Computed values

- Cl1 P1 S1 [P3m1]: MVS effective mass of electrons 1.08 m₀
- Ir1 Li1 O2 [R$\bar{3}$m]: r²SCAN effective mass of electrons 1.05 m₀
- Ba2 Hf1 S2 Te2 [I4/mmm]: r2SCAN-L effective mass of electrons 0.31 m₀
- Al2 O6 Sr1 Ti1 [R$\bar{3}$]: GGA-PBEsol effective mass of electrons 2.33 m₀
- Cu1 Li2 P1 S4 [I$\bar{4}$]: HSE (remark: doubtful) effective mass of electrons 1.17 m₀
- Ga1 O4 Ta1 [I4$_{1}$md]: GGA-PBEsol effective mass of electrons 0.83 m₀
- B2 Ge1 O6 Zn1 [R$\bar{3}$]: r²SCAN effective mass of electrons 0.60 m₀
- K2 Na2 S1 Te1 [P4mm]: r²SCAN effective mass of electrons 0.29 m₀
- Li1 O6 Sc1 Sn2 [R3]: GGA-PBEsol effective mass of electrons 0.42 m₀
- F6 Mn1 Sn1 [Fm$\bar{3}$m]: GGA-PBEsol (remark: not the ground state) effective mass of electrons 0.54 m₀
- Ba3 Hf2 O9 Zr1 [Cmmm]: r²SCAN effective mass of electrons 0.51 m₀
- K2 Na1 O8 V1 [I$\bar{4}$2m]: AM05 effective mass of electrons 3.92 m₀
- TlHBr [Immm]: r²SCAN effective mass of electrons 0.46 m₀
- Br2 Cd1 Cl2 Rb2 [I4/mmm]: SOGGA effective mass of electrons 0.43 m₀
- La1 O3 Sc1 [P2$_{1}$/m]: GGA-PBEsol effective mass of electrons 0.74 m₀
- Fe3 Hf2 Ru3 Si3 Zr1 [Imm2]: r²SCAN (remark: doubtful) effective mass of electrons 0.81 m₀
- Ge5S2Se3 [R-3m]: HISS (remark: doubtful) effective mass of electrons 0.12 m₀
- Cs4 Pt2 S2 Se1 Te1 [Cm]: DFT-LDA (remark: doubtful) effective mass of electrons 0.94 m₀
- Ag2 Au1 S4 Ti1 Tl1 [P$\bar{4}$2m]: r²SCAN effective mass of electrons 1.08 m₀
- Ba1 Mo1 O4 [Cmcm]: r²SCAN effective mass of electrons 1.42 m₀
- Cd1 O6 Si1 Te1 [P312]: GGA-PBEsol effective mass of electrons 0.30 m₀
- ScCuSnS3 [P21/m]: r²SCAN effective mass of electrons 0.63 m₀
- Hg1 Pb3 S1 Te3 [R3m]: GGA-PBEsol effective mass of electrons 0.42 m₀
- Bi1 K1 Na2 O4 [I$\bar{4}$2m]: HLE17 effective mass of electrons 0.92 m₀
- Ge5 N8 Si1 [F$\bar{4}$3m]: r²SCAN effective mass of electrons 0.36 m₀
- Rb1 Sc1 Se2 [P$\bar{3}$m1]: GGA-PBEsol effective mass of electrons 0.68 m₀
- Ca2VO3 [C2/m]: r²SCAN effective mass of electrons 1.06 m₀
- SrSn4S5 [Immm]: HISS+SOC (remark: doubtful) effective mass of electrons 0.20 m₀
- B1 CsF, +2.25% biaxial strain in the (001) plane: r²SCAN effective mass of electrons 0.43 m₀
- Br3 Cl2 In3 Tl2 [Cm]: GGA-PBEsol (remark: doubtful) effective mass of electrons 0.26 m₀
- Ag1 B1 Mg2 O4 [I$\bar{4}$2m]: r²SCAN effective mass of electrons 0.37 m₀
- Al1 F5 Na2 [P4/mmm]: MS0 effective mass of electrons 0.60 m₀